{"formula": "NbMoSe2Te2", "sg": "P-6m2, #187", "case": "Nb-site vanadium, 25% V substitution", "xc": "revPBE+D3(BJ)-ATM", "net spin magnetization integrated over the cell [μ_B]": 1.718, "maximum local spin moment [μ_B]": 0.943}
{"formula": "CdZnSn2O6", "sg": "R3, #146", "case": "V_Cd⁰, supercell size: 40 atoms", "xc": "PW91", "net spin magnetization integrated over the cell [μ_B]": 2, "maximum local spin moment [μ_B]": 0.109}
{"formula": "Mg2SnSiN4", "sg": "I-4, #82", "case": "Al_Sn, 1 of 4 replaced", "xc": "GGA-PBEsol", "net spin magnetization integrated over the cell [μ_B]": 0.923, "maximum local spin moment [μ_B]": 0.057}
{"formula": "ordered In0.4Ga0.6N", "sg": "R3m, #160", "case": "V_N⁰ (site 1 of 5), supercell size: 30 atoms", "xc": "r²SCAN", "net spin magnetization integrated over the cell [μ_B]": 0.938, "maximum local spin moment [μ_B]": 0.161}
{"formula": "ordered InP0.5As0.5", "sg": "Pmm2, #25", "case": "V_P⁰ (site 3 of 3), supercell size: 24 atoms", "xc": "GGA-PBE", "remark": "doubtful", "net spin magnetization integrated over the cell [μ_B]": 0.406, "maximum local spin moment [μ_B]": 0.040}
{"formula": "hexagonal delafossite CuScO2", "case": "V_Cu⁰, supercell size: 32 atoms", "xc": "B3LYP", "remark": "doubtful", "net spin magnetization integrated over the cell [μ_B]": 0.500, "maximum local spin moment [μ_B]": 0.189}
{"formula": "Cd2InGa3O8", "sg": "R-3m, #166", "case": "Cd_Ga⁰, supercell size: 28 atoms", "xc": "r²SCAN", "remark": "doubtful", "net spin magnetization integrated over the cell [μ_B]": 0.125, "maximum local spin moment [μ_B]": 0.024}
{"formula": "CoAl", "sg": "P4/mmm, #123", "case": "V_Co⁰, -0.5% biaxial strain in the (001) plane, 32-atom supercell", "xc": "GGA-PBE", "net spin magnetization integrated over the cell [μ_B]": 0.711, "maximum local spin moment [μ_B]": 0.098}
{"formula": "LiMnF3", "sg": "P6322, #182", "case": "F_i⁰, supercell size: 30 atoms", "xc": "GGA-PBE", "remark": "not the ground state", "net spin magnetization integrated over the cell [μ_B]": 29}
{"formula": "MoSeS", "sg": "P-3m1, #164", "case": "N_S (site 2 of 2), 1 of 12 replaced", "xc": "r²SCAN+D3(BJ)", "remark": "doubtful", "net spin magnetization integrated over the cell [μ_B]": 0.331, "maximum local spin moment [μ_B]": 0.072}
{"formula": "ordered Ge0.5Si0.5O2", "sg": "Cmmm, #65", "case": "Ag_Si, 1 of 4 replaced", "xc": "GGA-PBEsol", "remark": "doubtful: the moment doesn't fit the electron count, so bands are partly filled on this k-mesh", "net spin magnetization integrated over the cell [μ_B]": 0.500, "maximum local spin moment [μ_B]": 0.179}
{"formula": "TiSi3C4", "sg": "P3m1, #156", "case": "P_C (site 4 of 4), 1 of 16 replaced", "xc": "vdW-DF-cx", "remark": "doubtful", "net spin magnetization integrated over the cell [μ_B]": 0.393, "maximum local spin moment [μ_B]": 0.080}
{"formula": "InGa2Al3N6", "sg": "P1, #1", "case": "V_Ga⁰ (site 1 of 2), supercell size: 24 atoms", "xc": "GGA-PBEsol", "remark": "doubtful: the cell isn't fully relaxed", "net spin magnetization integrated over the cell [μ_B]": 2.984, "maximum local spin moment [μ_B]": 0.464}
{"formula": "CO2", "sg": "P3121, #152", "case": "Al_C, 1 of 18 replaced", "xc": "r²SCAN", "net spin magnetization integrated over the cell [μ_B]": 1, "maximum local spin moment [μ_B]": 0.093}
{"formula": "Ga6PAs5", "sg": "P3m1, #156", "case": "Si_As (site 1 of 5), 5% Si substitution", "xc": "GGA-PBEsol", "remark": "doubtful: the moment doesn't fit the electron count, so bands are partly filled on this k-mesh", "net spin magnetization integrated over the cell [μ_B]": 0.504, "maximum local spin moment [μ_B]": 0.039}
{"formula": "Ba2FeTaO6", "sg": "P4/mmm", "case": "N substituting for O (next to 1 Ta), 16.7% N", "xc": "r²SCAN", "net spin magnetization integrated over the cell [μ_B]": 3.99, "maximum local spin moment [μ_B]": 3.372}
{"formula": "ZnO", "sg": "Imm2, #44", "case": "N_O, doped with 25% nitrogen and biaxially strained by -4.5% in the (110) plane", "xc": "HSE", "remark": "doubtful", "net spin magnetization integrated over the cell [μ_B]": 1}
{"formula": "ScAl3O6", "sg": "R3, #146", "case": "Zr_Sc, 1 of 4 replaced", "xc": "GGA-PBE", "net spin magnetization integrated over the cell [μ_B]": 1}
{"formula": "beta-CsCl", "case": "Se_Cl, 1 of 16 replaced", "xc": "GGA-PBE", "net spin magnetization integrated over the cell [μ_B]": 1}
{"formula": "Cs2MnNiI6", "sg": "P-3m1, #164", "case": "V_I⁰, supercell size: 30 atoms", "xc": "GGA-PBE", "net spin magnetization integrated over the cell [μ_B]": 9.998, "maximum local spin moment [μ_B]": 4.308}
{"formula": "Ge3Si3N8", "sg": "Imm2", "case": "neutral N vacancy (site 3 of 4), 28-atom cell", "xc": "r²SCAN", "remark": "doubtful", "net spin magnetization integrated over the cell [μ_B]": 0.335, "maximum local spin moment [μ_B]": 0.060}
{"formula": "LiLa2FeO6", "sg": "R-3", "case": "Mn substituting for Fe, 1 in 4", "xc": "r²SCAN", "net spin magnetization integrated over the cell [μ_B]": 11, "maximum local spin moment [μ_B]": 2.550}
{"formula": "SiO2", "sg": "P6322, #182", "case": "As_O (site 2 of 2), 1 of 24 replaced", "xc": "GGA-PBE", "net spin magnetization integrated over the cell [μ_B]": 1, "maximum local spin moment [μ_B]": 0.298}
{"formula": "monoclinic ZrO2", "sg": "P21/c", "case": "neutral Zr vacancy, 24-atom cell", "xc": "MS2", "net spin magnetization integrated over the cell [μ_B]": 4, "maximum local spin moment [μ_B]": 0.471}
{"formula": "3C-SiC", "case": "In_Si, 1 of 27 replaced", "xc": "GGA-PBE", "remark": "doubtful: the moment doesn't fit the electron count, so bands are partly filled on this k-mesh", "net spin magnetization integrated over the cell [μ_B]": 0.778, "maximum local spin moment [μ_B]": 0.036}
{"formula": "CsReO4", "sg": "Fddd, #70", "case": "Mo_Re, 1 of 4 replaced", "xc": "MS2", "net spin magnetization integrated over the cell [μ_B]": 1, "maximum local spin moment [μ_B]": 0.166}
{"formula": "ordered Sc0.25In0.75N", "sg": "Pm-3m", "case": "mercury incorporated on the scandium sublattice, 1/4 substitution", "xc": "GGA-PBE", "net spin magnetization integrated over the cell [μ_B]": 1, "maximum local spin moment [μ_B]": 0.097}
{"formula": "LiHS", "sg": "Pmc21", "case": "Sb substituting for S (site 1 of 2), 1 in 8", "xc": "GGA-PBEsol", "net spin magnetization integrated over the cell [μ_B]": 1, "maximum local spin moment [μ_B]": 0.285}
{"formula": "TiO2-II", "case": "Cl_O, 1 of 16 replaced", "xc": "PBE+U", "net spin magnetization integrated over the cell [μ_B]": 1, "maximum local spin moment [μ_B]": 0.560}
{"formula": "Li2TaPO6", "sg": "R3, #146", "case": "W_P, 1 of 4 replaced", "xc": "LDA", "remark": "doubtful", "net spin magnetization integrated over the cell [μ_B]": 0.325, "maximum local spin moment [μ_B]": 0.152}
{"formula": "SnSi4C5", "sg": "P3m1", "case": "Bi substituting for Sn, 1 in 4", "xc": "RPBE", "net spin magnetization integrated over the cell [μ_B]": 0.938, "maximum local spin moment [μ_B]": 0.233}
{"formula": "ordered Mg0.5Zn0.5O", "sg": "P3m1, #156", "case": "V_Mg⁰, -4.5% biaxial strain in the (0001) plane, 36-atom supercell", "xc": "GGA-PBEsol", "remark": "doubtful: the moment doesn't fit the electron count, so bands are partly filled on this k-mesh", "net spin magnetization integrated over the cell [μ_B]": 1.554, "maximum local spin moment [μ_B]": 0.213}